{"formula": "reaction Ru(EtCp)2* → Ru(EtCp)* + (EtCp)* on Ru(0001) precovered with 5.0 H per nm²", "case": "A = 1.59 nm²", "xc": "optB88-vdW//rev-vdW-DF2", "remark": "the same calculation in rev-vdW-DF2 missed its lab check on clean surfaces' barriers; the search may have missed a lower arrangement of the layer; a lower path, on which other bonds change too, may exist; the path may rise further; only an estimate, as no saddle converged", "forward activation barrier from the adsorbed reactant [eV]": 1.78, "TS energy vs. gas-phase reactant [eV]": 0.33}